Computed values

At the r2SCAN on HSE06 geometries level, O_i–O_i in corundum (aluminium oxide) (charge +2, spin 1, about C1 symmetry, nucleus: O with 1 O at 1.38 Å and 2 Al at 1.84 to 1.85 Å, part of the defect, 2.07 Å from the atom with the most spin) (remark: in a test radical the isotropic part was over 25% off the all-electron value) shows a ¹⁷O isotropic hyperfine coupling constant of -38.2 MHz and an anisotropic part b of the ¹⁷O hyperfine interaction (A∥ = a_iso + 2b) of -20.9 MHz.
According to HSE06, V_Ga–V_O in monoclinic gallia (charge 0, spin 1/2, on the Ga site with 4 O at a mean 1.84 Å and the O site with 3 Ga at a mean 1.91 Å, about Cs symmetry, nucleus: Ga with 6 O at 1.91 to 2.14 Å, 1.98 Å from the atom with the most spin, mean of 2 alike) (remark: the isotropic part lacks core polarization) has a ⁶⁹Ga isotropic hyperfine coupling of -85.3 MHz and a dipolar hyperfine coupling T(⁶⁹Ga) (A∥ = A_iso + 2T) of -0.80 MHz.